DFT results

Q: What does MACE-MPA-0 (machine-learned potential) give for Co3RuNi4Si4 in P-1 (+2% biaxial strain in the (100) plane, other dimensions held)?
A: The strain energy is 11.97 meV/atom and the average of the two in-plane principal stresses (tension taken as positive) is 8.073 GPa.

Task: estimate the MACE-MPA-0 (machine-learned potential) result for ZrSiC₂ in P3m1, trigonal ((0001)-plane biaxial strain: +1.5%, cell clamped out of plane).
Answer: strain energy 5.645 meV/atom and average of the two in-plane principal stresses (tension taken as positive) 4.371 GPa

Q: What does r2SCAN give for K3In2Br5 in I4/mmm (-1.2% biaxial strain in the (100) plane)?
A: The strain energy is 1.028 meV/atom and the average of the two in-plane principal stresses (tension taken as positive) is -0.353 GPa.

Q: What does optB88-vdW give for Sr₆Pt₂Au in P3̄1m, trigonal ((0001) in-plane biaxial strain of +2.4%)?
A: The strain energy is 5.813 meV/atom and the average of the two in-plane principal stresses (tension taken as positive) is 0.943 GPa.

Q: What does PET-OMat-S (machine-learned potential) give for Zr₂FeIr₂CoAl₂ in P4̄m2, tetragonal (+0.5% uniaxial strain parallel to [001])?
A: The strain energy is 0.199 meV/atom and the σ (uniaxial, tension positive) is 0.847 GPa.

Q: What does PET-OMat-S (machine-learned potential) give for Sn2Ta2O7 in C2/m (+3% biaxial strain in the (001) plane)?
A: The strain energy is 9.970 meV/atom and the average of the two in-plane principal stresses (tension taken as positive) is 3.516 GPa.

Task: estimate the MACE-MPA-0 (machine-learned potential) result for ordered Ag₂ZnSn₀.₅Si₀.₅O₄ in P1, triclinic ((100) in-plane biaxial strain of -1.6%).
Answer: strain energy 2.123 meV/atom and average of the two in-plane principal stresses (tension taken as positive) -1.439 GPa

Task: estimate the PET-OMat-S (machine-learned potential) result for MgLa₂Cu₃Al₄ in P4̄m2, tetragonal ((100) in-plane biaxial strain of -1.2%).
Answer: strain energy 1.984 meV/atom and average of the two in-plane principal stresses (tension taken as positive) -1.392 GPa

Task: estimate the r2SCAN result for MgSnP₂O₈ in C2/m, monoclinic ((010) in-plane biaxial strain of -0.5%).
Answer: strain energy 0.457 meV/atom and average of the two in-plane principal stresses (tension taken as positive) -0.767 GPa

Task: estimate the SevenNet-l3i5 (machine-learned potential) result for C40 chromium disilicide in P6₂22, hexagonal (+1% strain along the [0001] axis, no transverse cell relaxation).
Answer: strain energy 1.226 meV/atom and σ (uniaxial, tension positive) 3.240 GPa

Task: estimate the PET-MAD-S 1.6 (machine-learned potential) result for baddeleyite-type hafnium dioxide (shear strain of +1.5% between the [010] and [001] directions).
Answer: strain energy 0.771 meV/atom and stress in shear 1.458 GPa

Q: What does r2SCAN give for ordered Cs₀.₅K₀.₅ZnSb₀.₇₅P₀.₂₅ in Cm, monoclinic (+1.6% uniaxial strain parallel to [001])?
A: The strain energy is 1.834 meV/atom and the σ (uniaxial, tension positive) is 1.186 GPa.

Task: estimate the LDA result for MgSc2Fe in P4/mmm (-2% biaxial strain in the (001) plane).
Answer: strain energy 5.751 meV/atom and average of the two in-plane principal stresses (tension taken as positive) -2.657 GPa

Task: estimate the r2SCAN result for Hf₃Ga₂ in P4/mbm, tetragonal ((001) in-plane biaxial strain of +3%) (remark: doubtful).
Answer: strain energy 6.935 meV/atom

Q: What does GFN1-xTB (tight binding) give for a two-dimensional crystal of TiSSe (+4% in-plane uniaxial strain perpendicular to the shortest lattice vector)?
A: The strain energy is 6.887 meV/atom and the σ2D (uniaxial, tensile positive) is 1.627 N/m.

Task: estimate the CHGNet 0.3.0+D3(BJ) (machine-learned potential) result for InGaSSe in R3m (+1.6% biaxial strain in the (0001) plane).
Answer: strain energy 2.029 meV/atom and average of the two in-plane principal stresses (tension taken as positive) 0.884 GPa

Task: estimate the r²SCAN+rVV10 result for Ag8Ni in I4/mmm (+3% biaxial strain in the (001) plane).
Answer: strain energy 6.030 meV/atom and average of the two in-plane principal stresses (tension taken as positive) 1.726 GPa

Task: estimate the r2SCAN result for V3NbAl2N2 in P3m1 (+3% biaxial strain in the (11-20) plane, other dimensions held) (remark: doubtful).
Answer: strain energy 29.93 meV/atom

Q: What does PET-OMAD-S (machine-learned potential) give for ZrTa₃C₄ in C2/m, monoclinic (-0.8% uniaxial strain parallel to [100])?
A: The strain energy is 0.695 meV/atom and the σ (uniaxial, tension positive) is -2.471 GPa.

Q: What does PET-OMat-S+D3(BJ) (machine-learned potential) give for Sr2Ca2AsBiO in I4mm (+3% biaxial strain in the (110) plane)?
A: The strain energy is 15.40 meV/atom and the average of the two in-plane principal stresses (tension taken as positive) is 2.936 GPa.

Q: What does r2SCAN give for Pd₆Se in R3̄m, rhombohedral (+2% strain along the [11̄00] axis, no transverse cell relaxation)?
A: The strain energy is 3.878 meV/atom and the σ (uniaxial, tension positive) is 3.923 GPa.

Q: What does r²SCAN+D3(BJ) give for ordered Hf₀.₈Ti₀.₂SSe in P3m1, trigonal ((0001) in-plane biaxial strain of -1%)?
A: The strain energy is 2.389 meV/atom and the average of the two in-plane principal stresses (tension taken as positive) is -1.672 GPa.

Task: estimate the r2SCAN result for Pb₄SnS₃Se₂ in I4/mmm, tetragonal (-2% uniaxial strain parallel to [110]).
Answer: strain energy 5.035 meV/atom and σ (uniaxial, tension positive) -2.999 GPa

Task: estimate the PET-OMAD-S (machine-learned potential) result for ZrTi2C3 in Immm (+1.2% shear strain between [100] and [001]).
Answer: strain energy 0.935 meV/atom and stress in shear 2.286 GPa